Calculations on the Hg knock-out event in AlAs at −2.5% lattice strain with PBEsol Born-Oppenheimer dynamics with relativistic knock-on kinematics yield a minimum electron kinetic energy for displacement (E_min) of 413 keV.
Calculations on the Tl knock-out event in GaSb at +2.2% lattice strain with PBEsol Born-Oppenheimer dynamics with relativistic knock-on kinematics yield a minimum electron kinetic energy for displacement (E_min) of 376 keV.